Computed values

compound	symmetry	method	remark	energy of mixing from SrCuAs and SrCuSb in the P4/nmm structure [meV/atom]
Sr2Cu2SbAs	Imma	HSE06	doubtful: it includes the strain energy of another functional's geometry	12.15